compound, symmetry, system, method, remark, result
monoclinic TaAu₄, No. 12, "neutral H interstitial, 30-atom cell, Au-rich", DFT (LDA), doubtful: it includes the strain energy of another functional's geometry, ΔE_f 0.5 eV
Sr2LaNbN4, Pmn21, "neutral Nb vacancy, 32-atom cell", DFT (r2SCAN), -, net magnetic moment of the simulation cell (spin only) 5 Bohr magnetons
(100)-oriented tetragonal ordered CdSe₀.₈Te₀.₂ surface, No. 82, 14.6 Å film, hybrid DFT (HSE06), -, average nearest-neighbor distance 2.593 Å; vertical distance between the film's topmost and bottommost nuclei 14.35 Å; minimum atomic pair distance r_min 2.446 Å
cubic plutonium monosulfide (PuS), No. 225, "P dopant on a S site, 1 in 16", DFT (LDA), -, average DOS within approximately ±0.4 eV of the Fermi level 2.814 states/eV per atom; spin polarization near the Fermi level 86.55 %; net magnetic moment of the simulation cell (spin only) 86.32 Bohr magnetons; max. atomic spin moment m_s 4.773 Bohr magnetons
CuFeSb, P4/nmm, "(100) surface, 7.7 Å film", DFT (r2SCAN), -, calculated energy band gap 0.0 eV
PdAu3In3Sn3, P3m1, "(11-20) surface, 6.7 Å film", HISS, doubtful: it includes the strain energy of another functional's geometry, E_surf 0.8 J/m²
(101)-oriented tetragonal HfTi₂Si₂ surface, No. 127, 10.5 Å film, HISS, doubtful: it includes the strain energy of another functional's geometry, E_surf 2.6 J/m²
LiH2AsOF6, Imma, "Mn substituting for Li, 1 in 4", DD-RSH-CAM, -, calculated occupied-unoccupied gap 5.510 eV; net magnetic moment of the simulation cell (spin only) 4 Bohr magnetons; max. atomic spin moment m_s 4.498 Bohr magnetons
Y6MoO12, R-3, "S substituting for O (next to 4 Y), 1 in 36", r2SCAN+D3(BJ)-ATM, doubtful: it includes the strain energy of another functional's geometry, energy of substitution 4.6 eV
orthorhombic Rb₂PdBrCl₂I, No. 38, -, rVV10, -, m_e* 0.73 m₀
(100)-oriented tetragonal Cs₂MnF₂Cl₄ surface, No. 139, 10.3 Å film, hybrid DFT (HSE06), -, E_surf 0.1 J/m²
Fe5Co2, R-3m, "(10-11) surface, 10.1 Å film", vdW-DF2, -, WF 4.6 eV
trigonal CdHg₅Te₆, No. 157, -, PET-OMAD-S (machine-learned potential), -, mean atomic volume 35 Å³/atom
tetragonal YPd₂Zn₄, No. 136, "neutral Pd vacancy defect, 28-atom cell", DFT (r2SCAN), -, average DOS within approximately ±0.4 eV of the Fermi level 0.371 states/eV per atom
(112̄0)-oriented rhombohedral Cd₄ZnS₄Se surface, No. 160, 4.1 Å film, DFT (LDA), -, electron affinity χ 4.0 eV
tetragonal ZnCdSn₂Sb₄, No. 82, -, MACE-MPA-0 (machine-learned potential), -, E_f 0.0 eV atom⁻¹